Simulation summary

Crystal	Space group	System	Functional	Remark	Result
Sn3Pb3S2Se4	P-3m1, No. 164	-	HISS	doubtful: the gap is so narrow that the bands may be inverted	hole mass (harmonic mean over directions) 0.104 m_e
manganese aluminum	Pm-3m, No. 221	-	PBEsol+DMFT	-	largest lasting moment of a d shell in the paramagnet 1.957 μB; largest instantaneous moment of a d shell 2.566 μB
Sc6SbS4	P2_1/m, No. 11	Bi incorporated on the Sb sublattice, 1 out of 4	DFT (LDA)	doubtful: it includes the strain energy of another functional's geometry	substitution energy 0.6 eV
tetratantalum hafnium pentacarbide	I4/mmm, No. 139	-	GAM	doubtful: it includes the strain energy of another functional's geometry	formation energy -0.1 eV/atom
In2Pd4Ca (101)	I4/mcm, No. 140	11.6 Å thin film	DFT-HSE06	-	theoretical band gap 0.0 eV
Al2Ag3LiSr2Se8	P2, No. 3	-	SevenNet-0 (machine-learned potential)	doubtful: it relaxed to a cell whose proportions differ from the given one's by over 8%	volume 26 Å³/atom
FeRb2I4	P2_1, No. 4	neutral missing I atom (site 3 of 4), 28 atoms per supercell	DFT-HSE06	-	net spin moment of the cell 15 μB; largest spin moment on one atom 3.571 μB
BaO6Cl2 (010)	Fdd2, No. 43	10.0 Å thin film	DFT-HSE06	-	ionization potential 8.1 eV